hydroxyl-terminated beta-Ga$_2$O$_3$ (010) surface carrying 5.8 OH/nm² at terminal sites and 5.8 OH/nm² at bridging sites, surface O atom (bonded to 2 Ga, and to Ga of the adsorbate; 2.1 Å below the adsorbate-free surface's top heavy atom) beside the adsorbed product of the step O-GaMe2* → O-Ga(CH2)* + CH4 (earlier: GaMe3 binds at O-H and loses Me as CH4), coverage 0.73 per nm² by r2SCAN+rVV10 (remark: the product may have lower forms) => shortest O–Ga bond length 1.80 Å, maximum O–Ga bond length 1.89 Å, O–Ga bond length to the adsorbate 1.83 Å